When intermetallic Ti2Ni3Al (Cmmm) is calculated with r2SCAN, the volume is 12.9 Å³ per atom.

We ran r2SCAN on Cm2S3 (Pnma) and found that its electron effective mass m* is 0.47 m0.

When RbK2TaTe4 (I-42m) is calculated with r²SCAN+rVV10, the conduction-band effective mass parallel to the ab plane is 1.0 m0 and the me* along c is 0.80 m0.

When AgAsS2 (C2/c) is calculated with r²SCAN shifted to the HSE06 gap, the calculated energy difference ΔE (absorption onset minus band gap) is 0.09 eV, the photon energy at which the direct absorption coefficient reaches 10 μm⁻¹ is 2.18 eV, the direct optical absorption coefficient α at λ = 589 nm is 7.3 per μm and the theoretical maximum power conversion efficiency of a 0.5 μm thick solar cell from direct absorption is 29.0 %.

We ran r2SCAN on intermetallic SrPt5Ga2 (Immm) and found that its DOS at EF with SOC is 0.32 per eV per atom.

When the strontium nickel ruthenium oxide SrNiRu2O8 (C2/m) is calculated with r²SCAN+U, the mean Sr Bader volume is 17.8 Å^3, the mean Ni Bader volume is 8.5 Å^3, the mean Ru Bader volume is 12.5 Å^3 and the mean O Bader volume is 15.4 Å^3.

When ZrV2Ru3 (P4/mmm) is calculated with r2SCAN, the real part of the dielectric function at 633 nm is 20 and the Im(ε) at 633 nm is 46.

When intermetallic Ta2NbAu (Cmmm) is calculated with r2SCAN, the interband contribution to ε2 at 0.5 eV is 76, the interband contribution to ε2 at 0.75 eV is 65, the interband contribution to ε2 at 1 eV is 55, the interband contribution to ε2 at 1.25 eV is 41, the interband contribution to ε2 at 1.5 eV is 32 and the interband contribution to ε2 at 2 eV is 20.

When Y2PdSe (Cmcm) is calculated with r2SCAN, the mean Y Bader volume is 16.2 Å^3, the mean Pd Bader volume is 29.9 Å^3 and the mean Se Bader volume is 31.1 Å^3.

When the gold indium telluride AuInTe2 (I-42m) is calculated with r²SCAN+rVV10, the linear pressure coefficient of Eg is 23.5 meV/GPa, the calculated slope of Eg versus the natural logarithm of volume is -0.52 eV, the calculated aV (lowest direct gap) is -0.44 eV and the inverse volume compressibility is 22.2 GPa.

We ran r²SCAN shifted to the HSE06 gap on the barium chromium thorium nitride BaCrThN4 (P21/m) and found that its refractive index at 589 nm approximately along c* is 2.57, its index of refraction along b at a wavelength of 589 nm is 2.63 and its principal refractive index at 589 nm (6° from a) is 2.82.

When the magnesium gallium aluminum germanide MgGaAlGe (R3m) is calculated with r2SCAN, the volume-normalized absorption cross section of a small nanosphere in water (400–700 nm) is 9.8 μm²/μm³ and the volume-normalized absorption cross section of a small nanosphere in water (700–1350 nm) is 6.0 μm²/μm³.

We ran r²SCAN+rVV10 shifted to the HSE06 gap on GeTeSe (P1) and found that its principal refractive index at 589 nm (10° from a) is 3.16, its RI at 589 nm (38° from the c axis) is 3.63 and its n(589 nm) at 47° from the b axis is 3.89.

When intermetallic InGa3Sn2 (Cmmm) is calculated with r2SCAN, the L* is 95, the a* (CIELAB colour) is 0.00, the CIELAB b* (+ yellow, − blue) is -1 and the C*ab is 1.

We ran r2SCAN on the potassium sodium aluminum hydride KNaAl2H8 (R-3m) and found that its Bader partial charge averaged over K sites is 0.87 e, its Bader partial charge averaged over Na sites is 0.87 e, its Bader partial charge averaged over Al sites is 2.28 e and its Bader partial charge averaged over H sites is -0.79 e.

When Li2TiOS2 (P21/c) is calculated with r²SCAN shifted to the HSE06 gap, the static index of refraction (electronic only) is 2.23, the optical dielectric constant is 4.98, the refractive index at 589 nm is 2.36, the long-wavelength refractive-index anisotropy is 0.292, the Δn at 589 nm is 0.381 and the reciprocal dispersive power is 12.

We ran r2SCAN on intermetallic La2In (Cmcm) and found that its L* is 84, its a* (CIELAB colour) is 0.00, its CIELAB b* (+ yellow, − blue) is 2 and its C*ab is 2.

We ran HSE06 on C13H15O4P (P21) and found that its calculated direct band gap is 3.87 eV and its calculated band-gap energy (incl. SOC) is 3.83 eV.

When LiRaB3S6 (Cc) is calculated with r2SCAN, the calculated direct band gap is 3.24 eV and the calculated band-gap energy (incl. SOC) is 3.12 eV.

When intermetallic Mg2InGa5 (Pbam) is calculated with r2SCAN, the L* is 95, the a* (CIELAB colour) is 1, the CIELAB b* (+ yellow, − blue) is 1 and the C*ab is 1.

When Hf2Zr4C3P3 (C2/c) is calculated with r2SCAN, the volume is 15.6 Å³ per atom.

When intermetallic CaHfTaIr2 (I-4m2) is calculated with r2SCAN, the hafnium 5d occupation number per atom is 3.1, the normalized first moment of the occupied Hf 5d projected density of states about EF is -2.71 eV, the tantalum 5d occupation number per atom is 4.0, the normalized first moment of the occupied Ta 5d projected density of states about EF is -2.58 eV, the iridium 5d occupation number per atom is 8.0 and the normalized first moment of the occupied Ir 5d projected density of states about EF is -3.36 eV.

When Cu2Au2Bi (P4/mbm) is calculated with r2SCAN, the Cu-3d N(EF) per eV per Cu atom is 0.077, the Au-5d N(EF) per eV per Au atom is 0.065, the Bi-6s N(EF) per eV per Bi atom is 0.038 and the Bi-6p N(EF) per eV per Bi atom is 0.42.

When intermetallic TaCoAl2 (P4/mmm) is calculated with r2SCAN, the DOS at EF with SOC is 0.44 per eV per atom and the cohesive energy with SOC is 5.25 eV/atom.